Formula, Space group, Case, Method, Remark, Result
"Si(100)-(2×1), with one H on each dimer atom", -, "surface Si atom (bonded to Si, and to 2 F and N of the adsorbate; 1.2 Å above the adsorbate-free surface's top heavy atom) beside reacted NF3 (split into FN (on Si) and 2 × F (on Si)), coverage 0.85 per nm²", r2SCAN ΔSCF on r2SCAN+rVV10 geometries, other products may be lower, Si 2p3/2 core-electron binding energy (CEBE) from the adsorbate-free substrate's vacuum level on a scale anchored to one measured line 106.91 eV; Si 2p3/2 chemical shift referenced to the substrate's own Si 2p3/2 line 3.07 eV; initial-state component of the Si 2p3/2 binding energy shift with respect to the substrate line 1.60 eV; core-hole screening contribution to the Si 2p3/2 BE shift relative to the substrate signal 1.47 eV
CH2CHCH2* dissociation to CH2CHCH* + H* on the IrAl(110) surface exposing both Al and Ir, -, -, RPBE//rev-vdW-DF2, -, activation energy (Ea) relative to the adsorbed reactant state 0.93 eV
polar orthorhombic (Pca21) HfO2 with Te on 3.12% of the cation sites, -, "stress-free, one quasi-random Hf31TeO64 cell, uniform polarization reversal with the polar and spacer layers swapping roles", DFT (LDA), the same calculation in r2SCAN+rVV10 missed its lab check; real films switch at far lower fields, "Ec (intrinsic, max. path slope, forward) 21.1 MV/cm; backward-switching intrinsic Ec, from the steepest gradient of the energy–polarization path 21.1 MV/cm"
"amorphous mixed oxide of indium, gallium and zinc in the atomic proportions 1:1:4", -, "O atom (neighbours Ga at 1.86 Å (which has 4 O), Zn at 1.90 Å (4 O), Zn at 1.96 Å (4 O), Zn at 2.09 Å (5 O)), defect-free, quenched sample 1, 1 eV broadening, energy scale calibrated to ZnO's measured peak", r2SCAN with a full core hole, not checked against measurements; a learned potential made the glass, "O K-edge XAS peak cross-section (1st of 3 peaks) 1.22 Mb; X-ray absorption cross-section σ at the 2nd of 3 O K-edge peaks 1.18 Mb; O K-edge XAS peak height (absolute cross section, 3rd of 3 peaks) 0.34 Mb"
gaseous YCl2(OMe), -, name: dichloro(methoxo)yttrium, ωB97X-D3(BJ), -, zero-point energy 1.180 eV; smallest harmonic wavenumber 10 1/cm; harmonic wavenumber of the highest-frequency mode 3099 1/cm
m-ZrO2 (space group P21/c) with substitutional La at 12.5% and Ce at 6.25% of cation sites plus charge-compensating vacancies at 3.12% of O sites, -, "stress-free, one quasi-random Zr26La4Ce2O62 cell", DFT-PBEsol, not checked against measurements; the polar phase is strongly distorted, "energy difference from the polar Pca2_1 phase, E − E(Pca2_1) 27.7 meV per formula unit"
cyclo[C(CHC)CHCHCHCH] adsorbed on Ru(0001) precovered with 2.0 CN per nm², -, 1.02 nm² cell, optB88-vdW//rev-vdW-DF2, the same calculation in rev-vdW-DF2 missed its lab check on clean surfaces, E_form using CH4 gas and H2 gas as references 5.71 eV; change in E_ads with respect to the pristine surface (positive = less strongly bound) -0.06 eV
wurtzite gallium nitride, P63mc, point defect Ir_Ga, DD-RSH-CAM, "spin-orbit coupling matters here, and is left out; less sure for a partly filled d or f shell", double donor level (2+/+) above Ev 1.67 eV; double donor level (2+/+) below Ec 1.96 eV; donor level (+/0) above Ev 2.23 eV; donor ionization energy (+/0) 1.41 eV; acceptor ionization energy (0/-) 2.80 eV; acceptor level (0/-) below Ec 0.84 eV
Br overlayer of adatoms on Al-terminated Al3Ti(110), -, 1.4 nm² cell, r2SCAN+rVV10//rev-vdW-DF2, not checked against measurements, "E_f per adsorbate at 0.7 nm⁻² (average, referenced to Br2(g)) -2.12 eV; E_f per adsorbate at 2.9 nm⁻² (average, referenced to Br2(g)) -2.14 eV; E_f per adsorbate at 4.3 nm⁻² (average, referenced to Br2(g)) -2.14 eV"
a-Al2O3-coated a-InGaZn4O7, -, In atom (bonded to 6 O at 2.15 to 2.49 Å; 3.1 Å from the defect's centre; 0.7 Å into the amorphous InGaZn4O7 from the interface) at an O vacancy with added 2 F (charge 0; 0.9 Å into the amorphous Al2O3 from the interface) in a stack, PBEsol ΔSCF on HSE06 geometries, atoms' shifts narrowly missed their lab check; one small model of the interface, "core-level shift (CLS) of In 3d from its mean binding energy inside the pristine (defect-free) amorphous InGaZn4O7 0.55 eV; initial-state contribution to the In 3d core-level shift relative to the mean line position inside defect-free amorphous InGaZn4O7 0.48 eV; total minus initial-state In 3d BE shift, both measured from the mean line inside the amorphous InGaZn4O7 with the defect absent 0.07 eV"
aqueous cleavage of the Si-O bond of Si(CH3)3-OSi(CH3)2(OSi(CH3)3) by OH⁻, -, "3 further explicit waters, etchant at 1 mol/L, associative path", ωB97M-V/SMD//B3LYP-D4, this method missed its lab check, "ΔG(separated reactants → reactant complex) at 25 °C 30.5 kJ/mol; G(TS1) − G(separated reactants) for Si–O formation at 25 °C 79.5 kJ/mol; ΔG(INT) vs. separated reactants (adduct, 25 °C) 66.6 kJ/mol; ΔG‡(TS2) with respect to the separated reactants for Si–O bond scission at 25 °C 83.6 kJ/mol; relative Gibbs energy of the post-reaction complex (25 °C, separated reactants as zero) 18.6 kJ/mol"
"1T-HfSe2 monolayer, free-standing, with adjacent upper-face and lower-face Se vacancies at minimum separation and one Mn atom", -, -, RPBE on r2SCAN+rVV10 geometries, the same calculation in r2SCAN+rVV10 missed its lab check; the top is a crossing of two electronic states; the empty opening is metastable, saddle-point energy for permeation relative to the free atom -1.13 eV; ETS for penetration vs. adatom on the pristine sheet 0.68 eV
gas-phase reaction e + W(CO)(PH3) → CO⁺ + W(PH3) + 2e, -, -, B2GP-PLYP-D3(BJ)//ωB97X-D3(BJ), not checked against measurements; a ground state's spin is unsure, thermochemical onset at 0 K 16.05 eV
(001)Si/Si3N4 structure, -, model's 14 N atoms bonded to two Si and one H in the amorphous Si3N4 in a stack, PBEsol on HSE06 geometries, atoms' shifts narrowly missed their lab check; one small model of the interface, site-averaged N 1s XPS binding energy shift from the mean peak position inside the amorphous Si3N4 (initial-state approximation) -0.06 eV; lowest initial-state shift ΔEB of the N 1s level relative to its mean in the interior of the amorphous Si3N4 -0.36 eV; max. initial-state N 1s BE shift (vs. mean BE inside the a-Si3N4) 0.31 eV
C segregated at the Σ3 (112)[1-10] symmetric tilt grain boundary in fcc Rh, -, one solute atom per 0.71 nm², DFT-r2SCAN, this method missed its lab check, impurity segregation energy at the preferred site with respect to an interstitial position in bulk Rh (negative = exothermic) -0.46 eV
4H-SiC, P63mc, "vacancy of Si next to interstitial F, 4H polytype, charge -2, spin 1/2, on the quasi-cubic site of Si, about Cs symmetry, nucleus: Si with 4 C at 1.82 to 1.90 Å, 1.82 Å from the atom with the most spin, mean of 2 alike", DD-PBE0 on HSE06 geometries, -, site spin magnetisation (Voronoi-cell integration) 0.005 electrons